Within MS2, KOsF6 (R-3) is found to have a theoretical widest gap near the Fermi level of 1.545 eV and a theoretical gap between filled and empty levels of 1.545 eV.
Cd$_6$Te$_3$S$_2$Se (Cm, #8) was studied in WC (remark: doubtful: it includes the strain energy of another functional's geometry), where its energy of formation equals -0.5 eV/atom.